Computed values

With SCAN, we obtain for orthorhombic AgCsO2 (Pmmm) an average volume per atom of 19.5 A^3/atom. With DFT (LDA), we obtain for monoclinic Al5P3As2 (C2) an average volume per atom of 20.9 A^3/atom. With DFT-PBEsol, we obtain for tetragonal MoHf2Zr (P4/mmm) an average volume per atom of 19.8 A^3/atom. Calculations on trigonal In4Al2As3Bi3 (P3m1) with DFT-PBEsol yield an average volume per atom of 30.8 A^3/atom. Calculations on MgCu2SnTe3Se (Cm) with vdW-DF3-opt1 yield an average volume per atom of 28.2 A^3/atom. Calculations on hexagonal Ta4SiC2As (P-6m2) with hybrid DFT (HSE06) yield an average volume per atom of 13.9 A^3/atom. With DFT (LDA), we obtain for Ca2MoInN (P4/mmm) (remark: doubtful) an average volume per atom of 18.8 A^3/atom. Calculations on rhombohedral AlGaAsSb (R3m) (-3% (0001) biaxial strain) with PET-OMat-S (machine-learned potential) yield an average volume per atom of 25.8 A^3/atom.